According to DD-PBE0 on HSE06 geometries, Y incorporated on the La sublattice paired with Si incorporated on the La sublattice in A-La2O3 (charge 0, spin 1/2, about Cs symmetry, nucleus: Si with 4 O at 1.64 to 1.68 Å, 1 Y at 3.19 Å and 2 La at 3.24 Å, part of the defect, 3.19 Å from the atom with the most spin) (remark: this charge is never the stable one; the isotropic part lacks core polarization) has an A_iso(²⁹Si) of -16.9 MHz and a silicon-29 dipolar hyperfine coupling constant (A∥ − A_iso)/2 of -0.37 MHz.
According to r2SCAN ΔSCF on r2SCAN+rVV10 geometries, a surface Si atom (bonded to 3 Si, and to B of the adsorbate; 1.2 Å below the adsorbate-free surface's top heavy atom) beside reacted BCl3 (split into BCl2 (on Si) and Cl (on Si)) on bare Si(111) reconstructed 2×2 with adatoms and rest atoms (coverage 0.65 per nm²) (remark: its lab check passed, but had no case like this; the real surface's full reconstruction is left out; other products may be lower) has a Si 2p3/2 core-level binding energy (CLBE, from the surface's pre-adsorption vacuum level, aligned to one measured peak) of 103.93 eV, an EB(Si 2p3/2) − EB(substrate Si 2p3/2) of -0.15 eV, a Si 2p3/2 core-level shift excluding final-state screening, relative to the same line of the substrate of -0.31 eV and a ΔBE_final(Si 2p3/2) vs. substrate peak of 0.16 eV.
At the DFT (PBEsol) level, the band of the Si-O stretch of OH bonded to Si (the higher in wavenumber of 2 such; one mode per cell) at the reacting site after the step O-H* + HfCp(NMe2)3 → O-Hf(C5H5)(NMe2)2* + HNMe2 on α-cristobalite SiO2(101) with a single-silanol density of 4.9 nm⁻² (1.6 nm² cell) (remark: not checked against measurements; the product may have lower forms; rough, from few k-points) shows an IR intensity per cell summed over both in-plane directions of 150 km/mol.
According to rev-vdW-DF2, the reaction cyclo[C(CHC)CCHCHCH]* → cyclo[C(CH)CCHCHCH]* + C* on Al-terminated Ni2Al3(10-11) has a length of the breaking C-C bond at the TS of 2.25 angstrom, a magnitude of the imaginary frequency at the transition state in the rigid-slab approximation of 156 1/cm, a net Bader charge on the adsorbate in the activated complex of -4.41 e and a ZPE correction to the forward barrier of -0.05 eV.
At the r2SCAN meta-GGA level, an In atom (bonded to 6 O at 2.02 to 2.43 Å) in indium gallium oxide (amorphous, 1 In per 2 Ga) (defect-free, quenched sample 3) (remark: such values missed their lab check, which had only other elements; a learned potential made the glass) shows a C_Q(¹¹⁵In) of -228 MHz and a quadrupolar asymmetry of 0.62.
At the PBEsol on rescaled r2SCAN geometries level, the Co-Co pair (Co on Cu's site) in Cu [Fm-3m] (108-site supercell) (remark: the same calculation in r2SCAN missed its lab check on indium's pairs in Cu and Ag) shows an E_bind for the most energetically favourable geometry found (positive if bound) of 0.179 eV.
At the HSE06-D3(BJ) on r2SCAN+rVV10 geometries level, a single Se atom interacting with a perfect free-standing monolayer of 1H-WS2 (where it lands) shows a calculated HOMO–LUMO gap at the Γ point in a periodic sheet of 81 atoms of 2.23 eV.
At the r2SCAN+rVV10 level, In/Nb-substituted CaTiO3 in the perovskite structure (1 Ti-site In and 1 Ti-site Nb per 8 f.u.) (lowest arrangement found, stress-free, space group P1, pseudocubic axes a ≤ b ≤ c) (remark: not checked against measurements; the cell is polar, so this may be a frozen ferroelectric's response; includes local shifts around the defects) shows an ionic polarisation using formal charges of 9.3 μC/cm².
At the r2SCAN+rVV10 level, SnO [P4/nmm] (litharge structure, in tension along [001], other stresses relaxed) shows a strain energy at 1% tensile strain of 0.2 meV atom⁻¹, a strain energy at 2.5% tensile strain of 1.1 meV atom⁻¹, a strain energy at 5% tensile strain of 4.0 meV atom⁻¹, a strain energy at 5.6% tensile strain of 4.8 meV atom⁻¹, a strain energy at 6.2% tensile strain of 5.7 meV atom⁻¹ and a strain energy at 7.5% tensile strain of 7.8 meV atom⁻¹.
At the binary-encounter-Bethe (BEB) theory on Hartree-Fock orbitals with an ωB97M-V threshold level, gaseous MoCl4(NCMe)2 (name: bis(acetonitrile)tetrachloromolybdenum) (remark: not checked against measurements; its ionization threshold is unsure) shows an electron-impact ionization rate constant (Maxwellian EEDF, Te = 2 eV) of 9.9e-16 m³/s.
According to r2SCAN+rVV10, an individual nitrogen adatom on the surface of monolayer 1T-PtS2 (remark: this method missed its lab check on barriers; the adatom is metastable, as it's lower once it enters or rearranges the surface; it may sink or react before it hops) has a lowest-barrier direction's hop activation energy of 1.755 eV.
According to DFT (PBEsol), the band of the Mo-O stretch of O bonded to Mo and Zr (the higher in wavenumber of 2 such; one mode per cell) at the reacting site after the step MoO2Cl2 → MoO2Cl* + Cl* on (-111)-oriented monoclinic ZrO2 with a bare surface (1.3 nm² cell) (remark: not checked against measurements; the product may have lower forms; rough, from few k-points) has an IR intensity per cell summed over both in-plane directions of 300 km/mol.
According to r2SCAN on HSE06 geometries, Zr incorporated on the Al sublattice paired with Ti incorporated on the Al sublattice in AlN (charge 0, spin 1, about Cs symmetry) (remark: the ground state is unsure) has a total spin population on the Al atoms of 0.18 electrons, a total spin population on the N atoms of 0.35 electrons, a total spin population on the Ti atoms of 1.03 electrons and a total spin population on the Zr atoms of 0.43 electrons.
According to r2SCAN+rVV10, the reaction Ge-O + HBr → Ge-Br + H-O of one molecule with one Ge-O bond in a-GeO2 (at one 1.75 Å bond picked as typical, with the attacked Ge bonded to 4 O, and the leaving O to 2 Ge at an angle of 135° to the bond) (remark: this method missed its lab check on reaction energies; a learned potential made the glass; the attacked bond doesn't fully break) has a reaction free energy ΔG (T = 25 °C, p = 1 bar for each gas) of 0.78 eV, a reaction free energy ΔG (T = 400 °C, p = 1 bar for each gas) of 1.35 eV and a reaction free energy ΔG (T = 900 °C, p = 1 bar for each gas) of 2.07 eV.
According to r2SCAN on r2SCAN+rVV10 geometries, a surface O atom (bonded to H and 2 Al, and to Ga of the adsorbate; 0.1 Å above the adsorbate-free surface's top heavy atom) beside the adsorbed product of the step O-H* + O-GaMe2* → (O)2GaMe* + CH4 (earlier: GaMe3 binds at O-H and loses Me as CH4) on hydroxyl-terminated α-Al2O3(0001) at a bridging OH coverage of 15.3 nm⁻² (coverage 0.73 per nm²) (remark: the product may have lower forms) has a Bader charge on O in the ground state of -1.43 e and a QTAIM charge of O in the presence of the core hole, including the hole's charge of -0.89 e.
According to HSE06 hybrid DFT, O vacancy with added H near the amorphous La2O3/amorphous SiO2 interface (6.1 Å into the amorphous La2O3 from interface 1) (remark: one site in one model; the passivant doesn't stay bonded at the defect; its depth differs with its charge; this method missed its lab check) has an isotropic hyperfine coupling constant A_iso of the 139La nucleus with the most spin density, charge state +2 of 363.3 MHz.